DFT results

## Pt in Fm-3m, [11-2]-oriented open step edge on the (111) face, not reconstructed, height of one monolayer
DFT (PBEsol) results
remark: the same calculation in r2SCAN+rVV10 missed its lab check
ratio of this step's formation energy per length to that of the close-packed B-type step with a triangular microfacet: 1.46
isolated-ledge energy per unit length extrapolated from vicinal surfaces with 5.5–13.8 Å wide terraces: 141.8 meV/Å